DFT results

(102) tetragonal CuZnS2 surface [I-42d] / DFT-r2SCAN / surface energy: 0.53 J/m²